Computed values

Formula	Symmetry	System	Functional	Remark	Result
anti-Ruddlesden–Popper Ca$_4$As$_2$O	-	[001] axis strained uniaxially by +2%	DFT (PBEsol)	-	hole effective mass (harmonic mean over directions) 0.301 m_0; E$_{strain}$ 2.663 meV per atom; uniaxial stress (tension positive) 1.967 GPa
ordered Hf$_{0.5}$Zr$_{0.5}$Se$_2$	-	2D sheet, isotropic in-plane strain of +3%	DFT (PBE)	-	hole effective mass (harmonic mean over directions) 0.185 m_0
K$_2$SeBr$_6$	Fm$\bar{3}$m, No. 225	[110] axis strained uniaxially by -0.5%	rSCAN	doubtful	hole effective mass (harmonic mean over directions) 1.064 m_0
W$_2$MoO$_9$	P$\bar{3}$m1, No. 164	-	r2SCAN meta-GGA	doubtful	hole effective mass (harmonic mean over directions) 1.660 m_0